[PBEsol+DMFT] MnFe6Ge in P-6m2, neutral O interstitial, 24-atom cell: largest lasting magnetic moment of any d shell in the paramagnetic regime = 3.124 μB, highest instantaneous on-site magnetic moment of the d electrons = 3.414 μB
[PBEsol+DMFT] (110)-oriented Mn₂FeAl₃ surface in P4/mmm, 4.0 Å film: largest lasting magnetic moment of any d shell in the paramagnetic regime = 3.095 μB, highest instantaneous on-site magnetic moment of the d electrons = 3.330 μB
[PBEsol+DMFT] Nb₂Mn₃Ge in P6₃/mmc, Bi substituting for Ge, 25% Bi: largest lasting magnetic moment of any d shell in the paramagnetic regime = 1.233 μB, highest instantaneous on-site magnetic moment of the d electrons = 2.300 μB
[PBEsol+DMFT] Y₂MnNi₄P₃ in P4̄m2: largest lasting magnetic moment of any d shell in the paramagnetic regime = 3.449 μB, highest instantaneous on-site magnetic moment of the d electrons = 3.616 μB
[PBEsol+DMFT] Pt₂PdNi₅ in R3m, Co substituting for Ni (site 4 of 5), 20% Co: largest lasting magnetic moment of any d shell in the paramagnetic regime = 1.638 μB, highest instantaneous on-site magnetic moment of the d electrons = 1.928 μB
[PBEsol+DMFT] cobalt phosphosulfide in Pmn2₁: largest lasting magnetic moment of any d shell in the paramagnetic regime = 0.031 μB, highest instantaneous on-site magnetic moment of the d electrons = 1.305 μB
[PBEsol+DMFT] MgCo in Fd3̄m, Mn substituting for Co (site 1 of 2), 1 in 12: largest lasting magnetic moment of any d shell in the paramagnetic regime = 2.485 μB, highest instantaneous on-site magnetic moment of the d electrons = 2.900 μB
[PBEsol+DMFT] (100)-oriented CaRh₂Ge₂ surface in I4/mmm, 4.1 Å film: largest lasting magnetic moment of any d shell in the paramagnetic regime = 0.057 μB, highest instantaneous on-site magnetic moment of the d electrons = 1.123 μB, QP mass enhancement = 1.078
[PBEsol+DMFT] (100)-oriented triiron aluminide surface in I4/mmm, 4.0 Å film: largest lasting magnetic moment of any d shell in the paramagnetic regime = 1.881 μB, highest instantaneous on-site magnetic moment of the d electrons = 2.408 μB
[PBEsol+DMFT] lithium manganese phosphate in Cmcm, Cu substituting for Mn, 1 in 4 (remark: not the ground state): largest lasting magnetic moment of any d shell in the paramagnetic regime = 4.839 μB, highest instantaneous on-site magnetic moment of the d electrons = 4.854 μB
[PBEsol+DMFT] RuAl₂ in I4/mmm: largest lasting magnetic moment of any d shell in the paramagnetic regime = 0.042 μB, highest instantaneous on-site magnetic moment of the d electrons = 1.382 μB, QP mass enhancement = 1.091
[PBEsol+DMFT] MnRh₂TeO₈ in P2/m, neutral Rh monovacancy, 24-atom cell: largest lasting magnetic moment of any d shell in the paramagnetic regime = 2.933 μB, highest instantaneous on-site magnetic moment of the d electrons = 3.156 μB